Simulation summary

ωB97X-D3(BJ) gives gaseous YH(NHMe)2⁺ (doublet, cation of: hydridobis(methylamido)yttrium) a Hirshfeld charge q(Y) of 1.00 e, a Hirshfeld partial charge on the terminal hydrogen bound to the central yttrium of -0.24 e, a least positive Hirshfeld charge on one methylamido ligand of -0.10 e, a most positive Hirshfeld charge on one methylamido ligand of 0.34 e, a Hirshfeld spin population on the Y atom of 0.01 and a net Hirshfeld spin population at the lone H ligand of the central Y of 0.00.

ωB97X-D3(BJ) predicts that gaseous YCl3(NHMe2) (name: trichloro(dimethylamine)yttrium) has a Hirshfeld charge q(Y) of 0.64 e, a partial charge per Cl atom (Hirshfeld) of -0.32 e and a Hirshfeld charge on the dimethylamine ligand of 0.32 e.

ωB97X-D3(BJ) gives gaseous YCp2 (name: bis(cyclopentadienyl)yttrium) a Hirshfeld charge q(Y) of 0.32 e, a Hirshfeld partial charge on each cyclopentadienyl group of -0.16 e, a Hirshfeld spin population on the Y atom of 0.84 and a Hirshfeld spin population on each cyclopentadienyl ligand of 0.08.

ωB97X-D3(BJ) gives gaseous YCl2(OMe) (name: dichloro(methoxo)yttrium) a Hirshfeld charge q(Y) of 0.92 e, a partial charge per Cl atom (Hirshfeld) of -0.33 e and a methoxy group Hirshfeld charge q(OMe) of -0.27 e.

ωB97X-D3(BJ) predicts that gaseous Y(SiH3)Cl2⁺ (doublet, cation of: dichloro(silyl)yttrium) has a Hirshfeld charge q(Y) of 1.05 e, a total charge of the silyl moiety in the Hirshfeld scheme of 0.32 e, a partial charge per Cl atom (Hirshfeld) of -0.19 e, a Hirshfeld spin population on the Y atom of 0.28, a Hirshfeld spin population of the silyl group of 0.71 and an integrated spin density on each Cl atom (Hirshfeld partitioning) of 0.01.

ωB97X-D3(BJ) predicts that gaseous Y(OH)3 (name: trihydroxoyttrium) has a Hirshfeld charge q(Y) of 0.99 e and a Hirshfeld group charge of each hydroxido ligand of -0.33 e.